Computed values

| Formula | Symmetry | Case | Method | Result |
|---|---|---|---|---|
| Mg₂LaBiO₆ | R3, no. 146 | R3 order with 50% unlike pairs | PBEsol | heat of formation -2.28 eV atom⁻¹ |
| B7N5P2 | R3m | - | BEEF-vdW | computed band gap 0.00 eV |